Simulation summary

## amorphous form of InGaZnO4, Zn atom (bonded to 4 O; 3.59 Å from the defect) at interstitial H (charge -1; as H on metal; nearest metals Ga at 1.6 Å, Zn at 1.7 Å, In at 2.9 Å, Zn at 3.0 Å and Zn at 3.5 Å)
DFT (r2SCAN) results
remark: such values missed their lab check; a learned potential made the glass; usually not the lowest form at this charge; includes a lasting rearrangement of the glass
⁶⁷Zn quadrupolar coupling constant C_Q: 27.4 MHz
EFG tensor asymmetry: 0.26